substitutional carbon (C_O) with additional hydrogen near the a-HfO2/a-InGaZn4O7 heterointerface, 0.2 Å deep in a-HfO2, measured from interface 1
functional: HISS
remark: one site in one model; a metastable level in HSE06; the glass itself may hold the carrier; its depth differs with its charge; the same calculation in HSE06 missed its lab check
(0/-1) charge transition level above the VBM of amorphous InGaZn4O7: 2.78 eV